When a Hf atom (in Cl2Hf; bonded to 2 Cl, and to 2 O of the surface) of the adsorbed product of the step O-H* + O-HfCl3* → (O)2HfCl2* + HCl (earlier: HfCl4 binds at O-H and loses Cl as HCl) on α-cristobalite SiO2(101) surface with 4.9 single silanol groups per nm² (areal coverage of 0.61 per square nanometer) is calculated with HSE06 ΔSCF on r²SCAN+rVV10 geometries (remark: not checked against measurements; the product may have lower forms; less sure for a transition metal in a compound), the core-level Hf 4f7/2 binding-energy shift (relative to Hf bonded to 4 Cl in gaseous HfCl4) is -0.95 eV.

When a surface Hf atom (bonded to 4 O and 2 F, and to Cl of the adsorbate; 1.1 Å below the adsorbate-free surface's top heavy atom) beside intact adsorbed HfCl4 on fluorinated m-HfO2(001) with 7.6 bridging F/nm² (areal coverage of 0.95 per square nanometer) is calculated with PBEsol ΔSCF on r²SCAN+rVV10 geometries (remark: its lab check passed, but had no case like this; one of several forms of this termination; the surface is metastable, as it has a lower form; less sure for a transition metal in a compound), the core-level Hf 4f7/2 binding-energy shift (relative to the substrate's own line) is 0.42 eV.

When a Hf atom (bonded to 4 O, and to Mo of the surface) of intact adsorbed Hf(OMe)4 on adsorbate-free Mo(110) (areal coverage of 0.89 per square nanometer) is calculated with PBEsol ΔSCF on r²SCAN+rVV10 geometries (remark: not checked against measurements; less sure for a transition metal in a compound), the core-level Hf 4f7/2 binding-energy shift (relative to Hf bonded to 4 O in gaseous Hf(OMe)4, after adding the adsorbate-free surface's work function) is -1.50 eV.

We ran PBEsol ΔSCF on r²SCAN+rVV10 geometries on a Hf atom (bonded to 4 Cl, and to N of the surface) of intact adsorbed HfCl4 on bare, unpassivated (100) TiN (areal coverage of 0.86 per square nanometer) (remark: not checked against measurements; less sure for a transition metal in a compound) and found that its core-level Hf 4f7/2 binding-energy shift (relative to Hf bonded to 4 Cl in gaseous HfCl4, after adding the adsorbate-free surface's work function) is -5.24 eV.